Calculated properties

Compound	Symmetry	System	Functional	Calculated E_gap [eV]
CaRhBr6	R-3	-	PBEsol+DMFT	0.00
KAg3CdC6N6	P312	+1% biaxial strain in the (0001) plane	PBE0	4.36
La5Si2O12	C2/m	-	r²SCAN+rVV10	0.00
CoPt7	Fm-3m	-1% isotropic strain within the (001) plane	PBEsol+DMFT	0.00
Hf2VS2Se4	P-3m1	[0001] axis strained uniaxially by +0.8%	PBEsol	0.00
C13H6F4O4S	P212121	-	HSE06+D3(BJ)	3.73
ordered Rb0.5K0.5HSO3	P1	[001] axis strained uniaxially by +3%	mBJ	7.15
PbTiGeO5	C2/c	-	HSE06	3.20